The initial uptake of MoO2Cl2 after the inhibitor bis(dimethylamino)dimethylsilane (100 Pa; a full layer wherever it stays) on bare Mo(110) versus methylated amorphous SiO$_{2}$ (a model of SiOCH), with 2.8 Si-CH$_{3}$ and 1.4 OH per nm² (precursor partial pressure 10 Pa) was studied in transition-state theory on rev-vdW-DF2//r2SCAN+rVV10 (no better than guessing on published processes) (remark: this method missed its lab check on sticking probabilities; first steps on ideal surfaces, not a film's selectivity; one patch of a glass that a learned potential made; the slab may have a lower form; this approach missed its lab check on selectivity; uptake on Mo(110) is rough), where its lg of the substrate-to-substrate uptake rate ratio, Mo(110) divided by SiOCH, T = 250 °C equals 10.8, its lg of the substrate-to-substrate uptake rate ratio, Mo(110) divided by SiOCH, T = 400 °C equals 9.3 and its lg of the substrate-to-substrate uptake rate ratio, Mo(110) divided by SiOCH, T = 550 °C equals 8.0.